According to DD-PBE0 + transition-state theory with r2SCAN prefactors, hydrogen interstitial in low-density a-InGaZnO4 with a density of 5.53 g cm⁻³ (168-atom supercell, sample 7) (remark: a learned potential made the glass; the activation energy is too high, to judge by measurements) has a log10 of the diffusivity's Arrhenius prefactor in cm²/s (charge +1, 100 to 400 °C) of -1.0.